[LAK on r2SCAN geometries] reduced-density amorphous InGaZnO4 (ρ = 5.24 g cm⁻³), O atom (bonded to 1 In, 1 Ga and 1 Zn at 1.85 to 2.01 Å), melt-quench model no. 6, without defects (remark: such values missed their lab check; a learned potential made the glass): oxygen-17 quadrupolar coupling C_Q = 4.49 MHz
[r²SCAN] amorphous mixed oxide of indium, gallium and zinc in the atomic proportions 1:3:2, O atom (bonded to 1 In and 2 Ga; 3.41 Å from the defect) at an O vacancy holding one H (charge +1; as H on metal; the missing O was bonded to 2 In, 1 Ga and 1 Zn; nearest metals Ga at 1.7 Å, In at 2.1 Å, In at 2.6 Å, Zn at 2.6 Å and Ga at 3.7 Å) (remark: such values missed their lab check; a learned potential made the glass): oxygen-17 quadrupolar coupling C_Q = 5.03 MHz, quadrupole asymmetry parameter η = 0.69